compound  system  method  remark  result
glassy Hf$_{2}$Si$_{2}$O$_{5}$N$_{2}$  reaction Hf-N + H2 → Hf-H + H-N of one molecule with one Hf-N bond, minimum from a search over such bonds  r²SCAN+rVV10  barely checked against measurements; a learned potential made the glass; probably about 0.2 eV too low, to judge by coupled cluster on molecules; the search is unsure in glasses with a metal; not counting bonds whose product is barely a minimum; the attacked bond doesn't fully break  barrier height ΔE‡ relative to the infinitely separated molecule and glass 0.49 eV
Si$_{0.5}$Ge$_{0.5}$(100)-(2×1) surface, each dimer atom capped by one Cl  etch step (*Ge)(*Si)GeCl2 + Cl(g) → (*Ge)GeCl3 + *Si• (Cl• breaking the Ge-Si back bond, from the Ge side; once the site has reacted with 1 Cl2), at a site where one Ge atom starts bonded to Cl at 2.18, Cl at 2.27, Si at 2.44, Ge at 2.53 Å, 1.22 nm² cell  rev-vdW-DF2//r²SCAN+rVV10  r2SCAN+rVV10 missed its lab check on barriers; includes the strain of a crowded layer; one random arrangement of the alloy; semilocal DFT tends to lower or remove radicals' barriers; the path was followed in a higher electronic state; the saddle may be that of another motion; without the halogen atom's spin-orbit coupling  energy of the TS referenced to the separated reactants -0.19 eV
glassy WO$_{3}$  reaction W-O + NH3 → W-NH2 + H-O of one molecule with one W-O bond, single 1.94 Å bond picked for low TS energy, attacked W 5-fold coordinated by O, leaving O 2-fold coordinated by W, bond angle at that O 105°  rev-vdW-DF2 on r²SCAN+rVV10 geometries  barely checked against measurements; a learned potential made the glass; other bonds change too; its cells are open ones, with large voids; probably about 0.2 eV too low, to judge by coupled cluster on molecules; the search is unsure in glasses with a metal; counted from a lower form of the glass  barrier height ΔE‡ relative to the infinitely separated molecule and glass -0.59 eV
glassy Ta$_{3}$N$_{5}$  reaction Ta-N + H2 → Ta-H + H-N of one molecule with one Ta-N bond, for one 2.01 Å bond chosen as representative, with 6 N around the Ta under attack and 4 Ta around the leaving N, at 87°, 94° and 152° to the bond  PBE0-D3(BJ) on r²SCAN+rVV10 geometries  barely checked against measurements; a learned potential made the glass; probably about 0.2 eV too low, to judge by coupled cluster on molecules; the search is unsure in glasses with a metal; the attacked bond doesn't fully break  barrier height ΔE‡ relative to the infinitely separated molecule and glass 1.80 eV; barrier to reaction from the molecule's energetically most favourable state beside the bond 1.58 eV
amorphous Na2Si2O5  reaction Na-O + NH3 → Na-NH2 + H-O of one molecule with one Na-O bond, at one 2.24 Å bond picked as typical, with the attacked Na bonded to 5 O, and the leaving O to 1 Si and 3 Na at angles of 86°, 116° and 120° to the bond  r²SCAN+rVV10  barely checked against measurements; a learned potential made the glass; other bonds change too; probably about 0.2 eV too low, to judge by coupled cluster on molecules; the search is unsure in glasses with a metal; the attacked bond doesn't fully break; includes a lasting rearrangement of the glass; a higher saddle may lie on the way  barrier height ΔE‡ relative to the infinitely separated molecule and glass 1.65 eV
a-C:H (36 at.% H, C$_{96}$H$_{54}$)  reaction C=C + NH3 → C(NH2)-CH of one molecule with one C=C bond, at one 1.35 Å bond picked for a low transition state and for a low product, with the attacked C bonded to 1 H and 2 C, and the double bond's other C to 1 H and 2 C at angles of 118° and 126° to the bond  r²SCAN on r²SCAN+rVV10 geometries  barely checked against measurements; the glass is a bond-switching model; probably about 0.2 eV too low, to judge by coupled cluster on molecules  barrier height ΔE‡ relative to the infinitely separated molecule and glass 1.90 eV; barrier to reaction from the molecule's energetically most favourable state beside the bond 2.11 eV
amorphous Al3O3N  reaction Al-N + H2 → Al-H + H-N of one molecule with one Al-N bond, at one 2.04 Å bond picked for a low transition state, with the attacked Al bonded to 1 O and 3 N, and the leaving N to 4 Al at angles of 107°, 110° and 112° to the bond  r²SCAN+rVV10  barely checked against measurements; a learned potential made the glass; other bonds change too; probably about 0.2 eV too low, to judge by coupled cluster on molecules; the search is unsure in glasses with a metal  barrier height ΔE‡ relative to the infinitely separated molecule and glass 1.23 eV; barrier to reaction from the molecule's energetically most favourable state beside the bond 0.56 eV
glassy Nb$_{2}$O$_{5}$  reaction Nb-O + NH3 → Nb-NH2 + H-O of one molecule with one Nb-O bond, scission of a representative 2.01 Å bond, with 5 O around the attacked niobium and 3 Nb around the leaving oxygen, whose other bonds lie 105° and 124° from it  rev-vdW-DF2 on r²SCAN+rVV10 geometries  barely checked against measurements; a learned potential made the glass; other bonds change too; probably about 0.2 eV too low, to judge by coupled cluster on molecules; the search is unsure in glasses with a metal  barrier height ΔE‡ relative to the infinitely separated molecule and glass 1.83 eV
glassy HfSiO$_{4}$  reaction Hf-O + H2S → Hf-SH + H-O of one molecule with one Hf-O bond, at one representative 2.07 Å Hf–O bond, attacked Hf coordinated by 6 O, leaving O by 1 Si and 2 Hf at 100° and 141° to that bond  PBE0-D3(BJ) on r²SCAN+rVV10 geometries  barely checked against measurements; a learned potential made the glass; probably about 0.2 eV too low, to judge by coupled cluster on molecules; the search is unsure in glasses with a metal; the attacked bond doesn't fully break  barrier height ΔE‡ relative to the infinitely separated molecule and glass 1.69 eV; barrier to reaction from the molecule's energetically most favourable state beside the bond 0.61 eV
amorphous organosilicate dielectric (SiCOH) containing one -CH3 group per silicon atom (simulated as Si$_{22}$C$_{22}$O$_{33}$H$_{66}$)  reaction Si-CH3 + HBr → Si-Br + CH4 of one molecule with one Si-CH3 bond, on average for 3 bonds taken as representative  PBE0-D3(BJ) on r²SCAN+rVV10 geometries  barely checked against measurements; the glass is a bond-switching model; probably about 0.2 eV too low, to judge by coupled cluster on molecules  barrier height ΔE‡ relative to the infinitely separated molecule and glass 1.58 eV; barrier to reaction from the molecule's energetically most favourable state beside the bond 1.83 eV
a-SiOCN (11 at.% H, Si$_{40}$O$_{40}$N$_{18}$C$_{10}$H$_{14}$ supercell)  reaction Si-N + CH3OH → Si-OCH3 + H-N of one molecule with one Si-N bond, at a representative 1.78 Å Si–N bond, attacked Si coordinated by 1 O, 2 N and 1 C, leaving N by 3 Si at 109° and 126° to the bond  rev-vdW-DF2 on r²SCAN+rVV10 geometries  barely checked against measurements; the glass is a bond-switching model; probably about 0.2 eV too low, to judge by coupled cluster on molecules; the attacked bond doesn't fully break; a higher saddle may lie on the way  barrier height ΔE‡ relative to the infinitely separated molecule and glass 2.25 eV; barrier to reaction from the molecule's energetically most favourable state beside the bond 2.31 eV
glassy GeS$_{2}$  reaction Ge-S + NH3 → Ge-NH2 + H-S of one molecule with one Ge-S bond, attack at the Ge of one GeS4 unit, 2.23 Å bond taken as typical, leaving S shared by 2 Ge with a bridging angle of 109°  r²SCAN+rVV10  barely checked against measurements; a learned potential made the glass; probably about 0.2 eV too low, to judge by coupled cluster on molecules; a higher saddle may lie on the way  barrier height ΔE‡ relative to the infinitely separated molecule and glass 0.93 eV; barrier to reaction from the molecule's energetically most favourable state beside the bond 0.86 eV
ordinary-density a-SiO$_{2}$ constructed with a bond-switching algorithm  reaction Si-O + HBr → Si-Br + H-O of one molecule with one Si-O bond, minimum from a search over such bonds  PBE0-D3(BJ) on r²SCAN+rVV10 geometries  barely checked against measurements; the glass is a bond-switching model; probably about 0.2 eV too low, to judge by coupled cluster on molecules; the attacked bond doesn't fully break  barrier height ΔE‡ relative to the infinitely separated molecule and glass 0.59 eV
glassy As$_{2}$Se$_{3}$  reaction As-Se + H2 → As-H + H-Se of one molecule with one As-Se bond, attack at the As of one AsSe3 unit, 2.45 Å bond taken as typical, leaving Se shared by 2 As with a bridging angle of 85°  PBE0-D3(BJ) on r²SCAN+rVV10 geometries  barely checked against measurements; a learned potential made the glass; probably about 0.2 eV too low, to judge by coupled cluster on molecules  barrier height ΔE‡ relative to the infinitely separated molecule and glass 1.66 eV; barrier to reaction from the molecule's energetically most favourable state beside the bond 1.28 eV
glassy GeSe  reaction Ge-Se + HCl → Ge-Cl + H-Se of one molecule with one Ge-Se bond, single 2.55 Å bond picked for low TS energy, attacked Ge 2-fold coordinated by Se, leaving Se 2-fold coordinated by Ge, bond angle at that Se 107°  r²SCAN+rVV10  barely checked against measurements; a learned potential made the glass; probably about 0.2 eV too low, to judge by coupled cluster on molecules; the attacked bond doesn't fully break  barrier height ΔE‡ relative to the infinitely separated molecule and glass 0.32 eV; barrier to reaction from the molecule's energetically most favourable state beside the bond 0.27 eV
OSG network (SiCOH) of composition Si$_{30}$C$_{10}$O$_{55}$H$_{30}$ with a third as many CH3 groups as silicon atoms  reaction Si-CH3 + HBr → Si-Br + CH4 of one molecule with one Si-CH3 bond, attack at the Si of one SiO3C1 unit, 1.83 Å bond taken as typical, leaving C attached to 3 H and 1 Si at 110°, 111° and 111° to this bond  r²SCAN+rVV10  barely checked against measurements; the glass is a bond-switching model; probably about 0.2 eV too low, to judge by coupled cluster on molecules  barrier height ΔE‡ relative to the infinitely separated molecule and glass 1.74 eV; barrier to reaction from the molecule's energetically most favourable state beside the bond 1.89 eV